Computed values

Sn3Ba5(101) (#140) was studied in r²SCAN (remark: perhaps lowered by a distortion), where its surface energy σ equals 0.52 J/m². The (103) surface of TlNbSe3 (Pnma) was studied in r²SCAN+rVV10, where its surface energy σ equals 0.39 J/m². The (110) surface of Li2PbSiTe4 (I-42m) was studied in r²SCAN+rVV10, where its surface energy σ equals 0.36 J/m². ZrBiYO4Se(10-14) (#160) was studied in r²SCAN+rVV10, where its surface energy σ equals 0.76 J/m². The (001) surface of FeRu2Al4Si (P4/mmm) was studied in r²SCAN, where its surface energy σ equals 1.66 J/m². Re3NbTa4(103) (#123) was studied in PBEsol, where its surface energy σ equals 3.37 J/m². Within r²SCAN+rVV10, Sn4Tl3CsS6(21-1) (#4) is found to have a surface energy σ of 0.33 J/m². VSn5Zn5LiN12(031) (#7) was studied in r²SCAN (remark: may be polar), where its surface energy σ equals 1.49 J/m².